| Formula | Symmetry | Method | Remark | Energy of formation [eV/atom] |
|---|---|---|---|---|
| Al1 As1 Ga3 P3 | Pmm2, orthorhombic | PET-MAD-S 1.6 (machine-learned potential) | - | -0.5 |
| Zr4TiNb3Ge4 | I-42m | MS-B86bl | - | -0.8 |
| AgCd2InSe2S2 | Fmm2 | r²SCAN | - | -0.7 |
| AlB2-type BaGa2 | - | GGA-PBEsol | - | -0.5 |
| Si2CGe | I-42d | r²SCAN | - | 0.1 |
| Hg1 Pb3 S1 Te3 | Pm, monoclinic | GGA-PBEsol | - | -0.2 |
| Al2 B1 Ga3 P6 | Pmm2, orthorhombic | PET-MAD-S 1.6 (machine-learned potential) | - | -0.5 |
| LaPt2Sn2 | I4/mmm | MACE-MPA-0 (machine-learned potential) | - | -0.8 |
| As1 Ca2 Cu2 P1 | P-6m2, hexagonal | r2SCAN+SOC | - | -1.0 |
| Al1 Ca1 Ni1 Si2 | I-4m2, tetragonal | mBEEF | - | -0.5 |
| Cu1 Ga2 Ir1 | Fm-3m, cubic | LDA | - | -0.2 |
| ordered SrTe0.25Se0.75 | R-3m, rhombohedral | PET-OMat-S+D3(BJ) (machine-learned potential) | - | -2.0 |
| Nb1 Pt1 Rh1 Ru1 | Pmmm, orthorhombic | HSE | - | -0.7 |
| Tl2In3Cl2Br3 | Cm | BEEF-vdW | - | -1.0 |
| Cd1 Pb4 S5 | R-3m, rhombohedral | LDA | - | -0.6 |
| Cu1 Ga1 Mg1 Rh1 | Pmmm, orthorhombic | HSE | doubtful: it relaxed to a cell whose proportions differ from the given one's by over 8% | -0.5 |
| Fe1 Ge3 Rh4 | P4/mmm, tetragonal | rev-vdW-DF2 | doubtful: it includes the strain energy of another functional's geometry | -0.2 |
| Pd1 Pr1 Sn1 | P-62m, hexagonal | MS1 | doubtful: it includes the strain energy of another functional's geometry | -1.1 |
| Al1 Si1 Ta6 | Pm-3, cubic | MACE-MPA-0 (machine-learned potential) | - | -0.3 |
| ordered Ca0.5Sr1.5Zn | P4mm, tetragonal | GGA-PBEsol | - | -0.1 |
| Cu2 Mg1 Zn4 | I4/mmm, tetragonal | PET-OMAD-S (machine-learned potential) | - | -0.1 |
| Bi3 S4 Sb1 Te2 | Cm, monoclinic | rVV10 | - | -0.4 |
| Rb2PbBrI3 | Immm | GGA-PBEsol | - | -1.3 |
| Ca1 Ge1 Mg1 | P4/nmm, tetragonal | TPSS | doubtful: it includes the strain energy of another functional's geometry | -0.6 |